First-principles data

Task: estimate the r2SCAN+U result for Na2FeAlO4 (I-4).
Answer: shear modulus 32 GPa and Young's modulus 84 GPa

Task: estimate the r2SCAN+rVV10 result for Tl3TaTe4 (I-43m).
Answer: shear modulus 8 GPa and Young's modulus 20 GPa

Q: What does r²SCAN give for TaN (Pm)?
A: The shear modulus is 228 GPa and the Young's modulus is 559 GPa.
Experimentally, TaN (hexagonal) has a Young's modulus of 590 GPa.

Task: estimate the r²SCAN result for Ni2PtIrO8 (Cmmm).
Answer: shear modulus 85 GPa and Young's modulus 223 GPa

Task: estimate the r2SCAN+rVV10 result for trigonal Rb4Y2CdHfO8 (P312).
Answer: shear modulus 48 GPa and Young's modulus 124 GPa

Task: estimate the r2SCAN+U result for trigonal Ni8Cr2O11 (P-3).
Answer: shear modulus 109 GPa and Young's modulus 278 GPa

Task: estimate the r²SCAN result for monoclinic TlV4Se4S4 (Cm).
Answer: shear modulus 11 GPa and Young's modulus 29 GPa

Task: estimate the r²SCAN result for tetragonal SrCaW2O8 (I-4).
Answer: shear modulus 36 GPa and Young's modulus 95 GPa

Q: What does r²SCAN give for tetragonal BaSc4Ru3Sb (P4/nmm)?
A: The shear modulus is 33 GPa and the Young's modulus is 84 GPa.

Task: estimate the r²SCAN result for rhombohedral MgTi4C2N3 (R-3m).
Answer: shear modulus 193 GPa and Young's modulus 460 GPa

Task: estimate the r²SCAN result for orthorhombic Mg7Zn10As2Te14 (Fmm2).
Answer: shear modulus 20 GPa and Young's modulus 52 GPa

Task: estimate the r2SCAN+rVV10 result for CaC2S2O6F6 (R-3).
Answer: shear modulus 6 GPa and Young's modulus 15 GPa

Q: What does r²SCAN give for orthorhombic AgScS2 (Pnma)?
A: The shear modulus is 32 GPa and the Young's modulus is 82 GPa.

Q: What does r²SCAN give for monoclinic LiAg3Ti2O6 (C2/m)?
A: The shear modulus is 39 GPa and the Young's modulus is 105 GPa.

Task: estimate the r2SCAN+rVV10 result for cubic Cd2SeS (P213).
Answer: shear modulus 19 GPa and Young's modulus 50 GPa

Q: What does r²SCAN give for zinc blende AlP (F-43m)?
A: The shear modulus is 52 GPa and the Young's modulus is 130 GPa.